Computed values

formula	space group	system	functional	remark	result
AuAg	I41/amd	started as Fddd	BEEF-vdW	-	cell volume per atom 18.6 Å³/atom
PdPt4	C2/m	-1% uniaxial strain along [010]	DFT (r2SCAN)	-	cell volume per atom 15.2 Å³/atom
MoFeIrGe	F$\bar{4}$3m	-	rSCAN	not the ground state	total magnetic moment per atom 0.77 Bohr magnetons per atom
MnFePdNi	P2/m	-	DFT-PBEsol	not the ground state	lattice parameter a 4.434 angstrom; lattice parameter b 2.666 angstrom; c-axis length 4.437 angstrom; density 9.156 g/cc; average nearest-neighbour interatomic distance 2.587 angstrom; β (conventional cell) 107.4 degrees
CrMnPd$_6$	P4/mmm	on the lattice of CrMnNi6	DFT-PBEsol	-	density of electronic states g(E) within roughly 0.2 eV on either side of the Fermi level 0.786 states/eV per atom; electron spin polarization in an energy window around E$_F$ 58.61 %; largest atomic spin magnetic moment 3.142 μ_B; E$_{MCA}$ (positive: easy axis, negative: easy plane) 0.016 meV atom⁻¹; magnetocrystalline anisotropy energy density (positive for an easy axis) 0.246 MJ/m³; local orbital moment on the most magnetic species 0.023 μ_B
iron diboride	P6/mmm	on the lattice of AlB2	vdW-DF2	-	total magnetic moment per atom 0.93 Bohr magnetons per atom
MgCo$_2$Pd$_9$	I4/mmm	-	DFT (r2SCAN)	-	ΔH$_f$ -0.16 eV atom⁻¹
Pd$_2$AuCoSn$_4$	P$\bar{3}$m1	-	MACE-MPA-0 (machine-learned potential)	-	frequency of the lowest Γ-point optical mode (negative values denote imaginary frequencies) 57.89 cm-1
CoMo$_2$Ru$_3$	P$\bar{6}$m2	-	DFT-PBEsol	-	cell volume per atom 13.6 Å³/atom
TaWSi$_2$	R$\bar{3}$m	-	DFT-PBEsol	-	density of electronic states g(E) within roughly 0.2 eV on either side of the Fermi level 0.734 states/eV per atom; average band velocity magnitude at E$_F$ 4.659 10⁵ m/s
MgCu$_3$	Pmmn	-	WC	-	density of electronic states g(E) within roughly 0.2 eV on either side of the Fermi level 0.288 states/eV per atom
Ba$_4$Al	I4/m	on the lattice of Ba4Ga	DFT-PBEsol	-	calculated VBM–CBM gap 0.00 eV
In$_5$Ga$_2$ScN$_8$	P3m1	-	DFT (LDA)	-	average electron effective mass 0.10 m₀
Mg$_2$Ga$_2$O$_5$	P6$_3$/mmc	on the lattice of Mg2In2O5	DFT-PBEsol	-	calculated direct gap E$_g$,dir 1.379 eV
Ru4IrCoSi2	P-4m2	-	DFT-PBEsol	-	density of electronic states g(E) within roughly 0.2 eV on either side of the Fermi level 1.015 states/eV per atom; electron spin polarization in an energy window around E$_F$ -13.09 %; largest atomic spin magnetic moment 0.775 μ_B
MgCdZn$_2$Se$_4$	I$\bar{4}$m2	-	DFT-PBEsol	-	density of electronic states g(E) within roughly 0.2 eV on either side of the Fermi level 0.222 states/eV per atom